Simulation summary

When Pb3CGe2 [Cm] is calculated with DFT (PBEsol), the formation energy from the elements is 0.77 eV/atom.

We ran DFT (PBE) on CrCoSi (chromium cobalt silicide) [Pnma] and found that its formation energy from the elements is -0.41 eV/atom.

When Hf4S2Se3Te3 [P3m1] is calculated with r2SCAN meta-GGA (remark: doubtful: it includes the strain energy of another functional's geometry), the formation energy from the elements is -1.20 eV/atom.

When ZnPtAs2 (zinc platinum arsenide) [R3m] is calculated with MACE-MPA-0 (machine-learned potential), the formation energy from the elements is -0.07 eV/atom.

When Ba3HfTi2O9 (barium hafnium titanium oxide) [Pmm2] is calculated with r2SCAN meta-GGA, the formation energy from the elements is -3.55 eV/atom.

We ran r2SCAN+D3(BJ) on Zr2NbC3 (zirconium niobium carbide) [P-3m1] and found that its formation energy from the elements is -0.98 eV/atom.

We ran DFT (PBE) on NiCo2Ge2 (nickel cobalt germanide) [P3m1] and found that its formation energy from the elements is -0.09 eV/atom.

We ran DFT (PBE) on Co2Ni2PtSi3 (cobalt nickel platinum silicide) [Pm] and found that its formation energy from the elements is -0.31 eV/atom.

We ran SevenNet-l3i5 (machine-learned potential) on Sc2Ge2Se5 [P-3m1] (remark: doubtful: it includes the strain energy of another functional's geometry) and found that its formation energy from the elements is -0.98 eV/atom.

When ZrHf3S3Se5 [P3m1] is calculated with MACE-MPA-0+D3(BJ) (machine-learned potential), the formation energy from the elements is -1.50 eV/atom.

When CoFePtNi intermetallic [Pmmm] is calculated with DFT-LDA, the formation energy from the elements is -0.09 eV/atom.

We ran DFT (PBEsol) on Pb3Hf2SnO9 (lead hafnium tin oxide) [P3m1] and found that its formation energy from the elements is -2.28 eV/atom.